compound  symmetry  case  functional  remark  result  experiment
Co4GeSi3  R3  -  GGA-PBE  -  net spin moment 0.0 μB per atom  -
TaRuP  P-62m  -  r²SCAN  -  volume 14 Å³ per atom  -
Ni2SiV3  Fd-3m, no. 227  double counting: fixed, kelvin: 600  PBEsol+DMFT at 600 K with a fixed double counting  -  magnetic-ion PDOS normalized to the total DOS at the poorer DMFT gap edge (0 when the gap is absent or determined by a wide band) 0.0 %  -
lithium thulium oxide (LiTmO2)  I41/amd, no. 141  -  HSE06  4f levels left out  computed energy band gap 6.2 eV  -
NaAuSb  Pmmn  -  r²SCAN  -  ρ_calc 7.47 g/cm³; cohesion energy 2.74 eV/atom; DOS(EF) 0.14 per eV per atom  -
BNi4P  P21/m, no. 11  -  r²SCAN  -  ΔHf -0.4 eV/atom  -
beta-zirconium nitride bromide  -  -  GGA-PBE  -  ΔHf -1.6 eV/atom  -
technetium tetrachloride (TcCl4)  Fdd2, no. 43  -  r2SCAN+rVV10  -  net spin moment 0.0 μB per atom  -
AsFeMnO5  C2/c, no. 15  -  a test of r2SCAN+U's magnetic order (no splitting calculated)  -  HSE06 mean altermagnetic band splitting 0.000 eV  -
dipotassium carbonate (K2CO3)  P-62m, no. 189  -  r²SCAN  -  ρ_calc 2.22 g/cm³; energy above the convex hull of competing phases 27 meV per atom; cohesion energy 4.86 eV/atom  K2CO3 (monoclinic, P21/c): density 2.43 g/cm³ (given as specific gravity)
NaCuZn  Imma  -  the learned potential PET-MAD, at its own relaxed structure and not DFT's  -  average atomic volume calculated with a machine-learning force field (MLFF) 16.25 Å³ per atom; energy of formation ΔEf from a machine-learned interatomic potential -0.003 eV/atom; MLIP-predicted energy above the convex hull of competing phases 79 meV per atom  -
rock-salt scandium monosulfide  -  non-spin-polarized  GGA-PBE  -  shear modulus μ 53 GPa; elastic modulus (E) 134 GPa  -